Task: estimate the r2SCAN+rVV10 result for a surface Si atom (bonded to H and 3 Si; 1.5 Å below the adsorbate-free surface's top heavy atom) beside reacted trisilylamine (split into FH8NSi3 (with F from the slab, with no bond to the surface) and H (on Si)) on F-terminated Si(100)-(2×1) (one F per dimer atom) (coverage 0.85 per nm²) (remark: other products may be lower).
Answer: d(Si–H) 1.48 angstrom, length of the shortest silicon–silicon bond 2.35 angstrom and maximum Si–Si bond length 2.41 angstrom

Task: estimate the r2SCAN+rVV10 result for a Si atom (in SiH; bonded to H, and to 3 O of the surface) of the adsorbed product of the step O-H* + (O)2SiHCl* → (O)3SiH* + HCl (earlier: SiHCl3 binds at O-H and loses Cl as HCl, then the grafted group loses Cl as HCl to another O-H) on hydroxylated α-Al2O3(0001), with 15.3 bridging OH per nm² (coverage 0.73 per nm²) (remark: the product may have lower forms).
Answer: d(Si–H) 1.47 angstrom, minimum Si–O bond distance to the substrate 1.60 angstrom, longest adsorbate–surface Si–O bond 1.67 angstrom and vertical position with respect to the top non-H surface atom prior to adsorption 0.7 angstrom

Q: What does r2SCAN+rVV10 give for a Si atom (bonded to 2 H and 2 I, and to N of the surface) of intact adsorbed SiH2I2 on distorted cubic TaN(100) without adsorbates (coverage 0.65 per nm²) (remark: the thin slab distorts; the surface is metastable, as it has a lower form; at best metastable, as a reacted form is lower)?
A: The d(Si–H) is 1.47 angstrom, the smallest bond length d(Si–I) is 2.76 angstrom, the largest bonded Si–I distance is 2.80 angstrom, the Si(adsorbate)-N(surface) bond distance is 1.74 angstrom and the vertical position with respect to the top non-H surface atom prior to adsorption is 2.1 angstrom.